First-principles data

Q: What does BEEF-vdW give for the (001) surface of CrB4 (Pnnm) (5.7 Å film)?
A: The work function is 4.90 eV.

Q: What does hybrid DFT (HSE06) give for a sheet of CoTeS (P3m1) (2 layers) (remark: doubtful)?
A: The work function is 4.86 eV.